{"formula": "C8H10Cl6Mo2O5S", "sg": "P-1, no. 2", "xc": "r2SCAN+rVV10", "H–C nearest-neighbor distance [angstrom]": 1.08, "shortest C–C bond length [angstrom]": 1.38, "O–S nearest-neighbor distance [angstrom]": 1.45, "C–O nearest-neighbor distance [angstrom]": 1.47, "Mo–O nearest-neighbor distance [angstrom]": 1.65, "Mo–Cl nearest-neighbor distance [angstrom]": 2.33}
{"formula": "HfZrMnIr", "sg": "F-43m", "xc": "DFT (r2SCAN)", "volume [Å^3/atom]": 16.7}
{"formula": "LuPdAl", "sg": "P-62m", "xc": "DFT (r2SCAN)", "optical reflectivity R at 450 nm [%]": 46, "optical reflectivity R at 550 nm [%]": 47, "optical reflectivity R at 633 nm [%]": 51, "optical reflectivity R at 650 nm [%]": 51}
{"formula": "Co2Sc2O7", "sg": "I41/a", "xc": "r2SCAN+U", "ratio of bulk modulus to shear modulus": 2.07, "longitudinal wave speed cL [km s⁻¹]": 8.69, "shear wave velocity [km s⁻¹]": 4.70, "vm [km s⁻¹]": 5.25, "characteristic Debye temperature Θ [K]": 733, "lower limit of lattice thermal conductivity [W/m-K]": 2.2}
{"formula": "La3Pd4Si2", "sg": "C2/m, no. 12", "xc": "DFT (r2SCAN)", "stiffness matrix element C46 [GPa]": -6.8}
{"formula": "VCu2Au3", "sg": "P4/mmm, no. 123", "xc": "DFT (r2SCAN)", "ΔHf [eV atom⁻¹]": -0.09}
{"formula": "Nb2NiRh", "sg": "P4/mmm, no. 123", "xc": "DFT (r2SCAN)", "interband contribution to ε2 at 3 eV": 19, "interband contribution to ε2 at 5 eV": 13}
{"formula": "Mn2Ni3Pt2", "sg": "C2/m, no. 12", "xc": "DFT (r2SCAN)", "stiffness matrix element C46 [GPa]": -2.3}
{"formula": "La2IrPt", "sg": "P21/m, no. 11", "xc": "DFT (r2SCAN)", "La 5d PDOS per atom integrated over occupied states": 2.1, "occupied La 5d band centre relative to EF [eV]": -2.72, "La 4f PDOS per atom integrated over occupied states": 0.2, "occupied La 4f band centre relative to EF [eV]": -2.13, "Ir 5d PDOS per atom integrated over occupied states": 8.1, "occupied Ir 5d band centre relative to EF [eV]": -2.22}
{"formula": "Pt2InSn", "sg": "Pmmn, no. 59", "xc": "DFT (r2SCAN)", "Sn 5s PDOS per atom integrated over occupied states": 1.5, "occupied Sn 5s band centre relative to EF [eV]": -7.69, "Sn 5p PDOS per atom integrated over occupied states": 2.4, "occupied Sn 5p band centre relative to EF [eV]": -3.92}
{"formula": "ScHfIn6", "sg": "P4/mmm, no. 123", "xc": "DFT (r2SCAN)", "bulk elastic modulus [GPa]": 73}
{"formula": "α-silver(II) sulfate", "sg": "C2/c, no. 15", "xc": "DFT (r2SCAN)", "net magnetization [μB per atom]": 0.00}
{"formula": "ScBe3As3", "sg": "R-3, no. 148", "xc": "DFT (r2SCAN)", "energy above the convex hull [meV atom⁻¹]": 0.0, "atomisation energy per atom [eV atom⁻¹]": 4.04, "density ρ [g/cm³]": 4.25}
{"formula": "La6Co13Sn", "sg": "I4/mcm, no. 140", "xc": "DFT (r2SCAN)", "ΔHf [eV atom⁻¹]": -0.13}
{"formula": "SrAlSbO5", "sg": "C2/c, no. 15", "xc": "DFT (r2SCAN)", "magnitude of the Al quadrupole coupling constant [MHz]": 2.86, "maximum aluminum nuclear quadrupole resonance (NQR) frequency [MHz]": 0.813, "electric field gradient Vzz at Sb [×10²¹ V/m²]": 3.35, "EFG asymmetry parameter η at the Sb site": 0.49, "magnitude of the Sb quadrupole coupling constant [MHz]": 43.9, "maximum antimony nuclear quadrupole resonance (NQR) frequency [MHz]": 12.6}
{"formula": "La2Mg4RuIr", "sg": "Amm2, no. 38", "xc": "DFT (r2SCAN)", "CIE 1976 lightness": 77, "CIE 1976 a* coordinate": 2, "b*": -1, "chroma (C*ab)": 2}